First-principles data

LAK on r2SCAN geometries predicts that a Zn atom (bonded to 4 O; 3.56 Å from the defect) at an O vacancy holding one H (charge -1; as H on metal; the missing O was bonded to 3 In and 1 Zn; nearest metals Zn at 1.7 Å, In at 2.0 Å, In at 2.3 Å, In at 2.3 Å and Zn at 3.0 Å) in amorphous InGaZnO4 (remark: such values missed their lab check; a learned potential made the glass; it may ionize in a larger cell; metals trap two of the electrons, and in HSE06 such forms are almost never as stable as charge +1) has a ⁶⁷Zn NQCC (C_Q) of -13.1 MHz.